{"compound": "In2HfMg", "space_group": "P4/mmm", "method": "r²SCAN", "interband contribution to ε_2 at 0.5 eV": 43, "interband contribution to ε_2 at 0.75 eV": 39, "interband contribution to ε_2 at 1 eV": 46, "interband contribution to ε_2 at 1.25 eV": 29, "interband contribution to ε_2 at 1.5 eV": 23, "interband contribution to ε_2 at 2 eV": 30}
{"compound": "Y3LaN4", "space_group": "P2/c", "method": "r²SCAN", "computed band gap E_g [eV]": 0.6}
{"compound": "YLaSb2", "space_group": "R-3m", "method": "r2SCAN+rVV10", "wavelength of the reflectance dip [nm]": 480, "reflectivity at the dip [%]": 37}
{"compound": "Sn2AlBa3O9", "space_group": "P-3m1", "method": "r²SCAN", "Ba 5d contribution to N(E_F) in states per eV per Ba atom": 0.033, "Al 3p contribution to N(E_F) in states per eV per Al atom": 0.007, "Sn 5s contribution to N(E_F) in states per eV per Sn atom": 0.00, "Sn 5p contribution to N(E_F) in states per eV per Sn atom": 0.013, "O 2p contribution to N(E_F) in states per eV per O atom": 0.63}